r²SCAN+D3(BJ) predicts that ordered PtS0.75SeTe0.25 (Cm) has a ⟨d⟩ from the Pt site to its 6 NNs of 2.520 Å.
PBE gives PbLaAlO4 (I4mm) a volume of 13 Å³ per atom.
GFN1-xTB (tight binding) gives ordered Si0.25Ge0.75 (P-6m2) (uniaxial ε_[1-100] = +2%, ε⊥ = 0) a strain energy Es of 3.463 meV atom⁻¹ and a uniaxial stress (+ tensile, − compressive) of 2.306 GPa.
PET-OMat-S (machine-learned potential) predicts that wurtzite GaSb has a Hill shear modulus of 27.37 GPa, a Young's modulus (Voigt–Reuss–Hill average) of 67.88 GPa, an elastic stiffness coefficient c11 of 82.77 GPa, an elastic stiffness coefficient c12 of 28.74 GPa, an elastic stiffness coefficient c13 of 18.93 GPa and an elastic stiffness coefficient c33 of 92.97 GPa. When GaSb (phase not stated) is measured, the shear modulus is 34.2 GPa (isotropic average). When GaSb (sphalerite, F-43m) is measured, the Young's modulus is 76 GPa.
r²SCAN+D3(BJ) predicts that Ti2P3I3 (Pm) has a formation energy of -0.6 eV per atom.
PBE predicts that ordered Mg0.75Zn0.25O (P4/mmm) (under 10 GPa) has a volume of 9 Å³ per atom.
GFN1-xTB (tight binding) predicts that ordered Ge0.9Si0.1 (Imm2) has a volume of 24 Å³ per atom.
SCAN predicts that NbP (P-6m2) has a DOS within ~0.2 eV of EF of 0.220 states/eV per atom and an average Fermi velocity of 3.475 10⁵ m/s.
rigid-ion Morse (force field) predicts that ordered Sn0.5Si0.25Ge0.25O2 (Pmmm) (under biaxial strain of +1% in the (001) plane) has a strain energy Es of 3.654 meV atom⁻¹ and a mean in-plane stress σ∥ (positive = tensile) of 5.513 GPa.
r2SCAN predicts that Pb2SiGe3 (P3m1) has a formation energy of 0.3 eV per atom.
LDA predicts that CoFe (Pm-3m) (-1% uniaxial strain along [111]) has a computed electronic band gap of 0.0 eV. Experiment gives unstrained CoFe (phase not stated) a band gap of 0 eV (metallic, no gap).
PET-MAD-S 1.6+D3(BJ) (machine-learned potential) gives ordered AlAs0.5Sb0.5 (P3m1) (remark: without LO-TO splitting) a highest-frequency Γ mode without LO–TO splitting of 357 1/cm.
r2SCAN predicts that ordered Mg0.125Zn0.875S0.75Se0.25 (P3m1) has a unit-cell parameter a of 3.882 Å, a c-axis length of 25.40 Å, a density ρ of 4.169 g cm⁻³ and an average distance from each atom to its closest neighbor of 2.354 Å.
EAM (force field) gives TiMo (Cmmm) (+3% uniaxial strain parallel to [001]) (remark: doubtful: it relaxed to a cell whose proportions differ from the given one's by over 8%) a lowest zone-center optical phonon frequency (negative if imaginary) of 98.25 1/cm.
PBE gives Zn5HgS3Te3 (P3m1) a formation energy of -0.5 eV per atom.
PBE predicts that Cu3AsSe4 (I-42m) (-0.75% uniaxial strain along [001]) has a DOS within ~0.2 eV of EF of 0.346 states/eV per atom.